Crystal  Case  Theory  Remark  ΔE<sub>B</sub>(Hf 4f7/2) relative to the substrate line [eV]  Initial-state contribution to the substrate-referenced hafnium 4f7/2 binding-energy shift [eV]  Hf 4f7/2 final-state shift vs. the substrate line [eV]
hydroxylated m-HfO<sub>2</sub>(-111) with terminal and bridging OH coverages of 2.3 and 2.3 nm⁻²  surface Hf atom (bonded to 6 O, and to O of the adsorbate; 1.5 Å below the adsorbate-free surface's top heavy atom; one of 2 alike) beside intact adsorbed Hf(OiPr)4, adsorbed at an areal density of 0.57/nm²  r2SCAN ΔSCF on r2SCAN+rVV10 geometries  its lab check passed, but had no case like this; less sure for a transition metal in a compound  0.03  -0.05  0.08